{"compound": "trigonal Si₃C", "space_group": "P3̄m1", "system": "arsenic replacing silicon (next to 1 C), 16.7% As-doped", "method": "vdW-DF-C09", "near-Fermi-level density of states (DOS, window half-width ≈ 0.4 eV) [states/eV per atom]": 0.200}
{"compound": "MoFe2Pt3", "space_group": "P4/mmm", "method": "SevenNet-l3i5 (machine-learned potential)", "volume [Å3/atom]": 14.3}
{"compound": "tetragonal MgY₄Te₅", "space_group": "I4/m", "system": "(001) surface, 9.1 Å thick film", "method": "r2SCAN", "average nearest-neighbor distance [Å]": 2.943, "film thickness (nucleus to nucleus) [Å]": 6.483, "closest atom–atom distance [Å]": 2.841}
{"compound": "monoclinic Hf₅ZrCo₂", "space_group": "Cm", "method": "SevenNet-l3i5 (machine-learned potential)", "volume [Å3/atom]": 19.3}
{"compound": "orthorhombic MgTi₄N₅", "space_group": "Immm", "method": "r2SCAN+rVV10", "formation energy per atom [eV/atom]": -1.88}
{"compound": "monoclinic Nb₈W₂Mo", "space_group": "C2/m", "system": "(110) surface, 8.5 Å thick film", "method": "MS0", "near-Fermi-level density of states (DOS, window half-width ≈ 0.2 eV) [states/eV per atom]": 0.892}
{"compound": "monoclinic Ba₂LaTaO₆", "space_group": "C2/m", "method": "HSE06", "computed maximum bandgap in the neighbourhood of the Fermi energy [eV]": 5.112, "computed HOMO-LUMO gap [eV]": 5.112}
{"compound": "Ir", "space_group": "P63/mmc", "system": "(0001) surface, 11.1 Å film", "method": "HISS", "work function Φ [eV]": 5.81, "experiment": "Ir (Fm-3m): work function 5.67 eV (one particular crystal face)"}
{"compound": "MnRuFeAl", "space_group": "R3m", "system": "neutral Fe vacancy, 32-atom cell, from the pure elements", "method": "HSE06", "remark": "doubtful: it includes the strain energy of another functional's geometry", "formation enthalpy [eV]": 0.06}
{"compound": "monoclinic ScSeS", "space_group": "C2/m", "method": "PBEsol", "θ_D from the mean sound velocity [K]": 319.4}
{"compound": "Mn₂Ga₂Si", "system": "film with its surfaces parallel to the (0001) planes, ≈10-Å-thick layer with the outermost Ga substituted by Pb, indices in the ordered crystal's lattice basis", "method": "HSEsol", "computed electronic band gap [eV]": 0.00}
{"compound": "monoclinic Sr₅Au₂Sn₅", "space_group": "C2/m", "system": "neutral strontium monovacancy (next to 1 Au, 8 Sn and 5 Sr), 36-atom cell, chemical potentials of the pure elements", "method": "rev-vdW-DF2", "formation enthalpy [eV]": 1.98}